Calculated properties

[rev-vdW-DF2] ScB₃N₄ (C2/m, No. 12): volume per atom = 10 Å³ per atom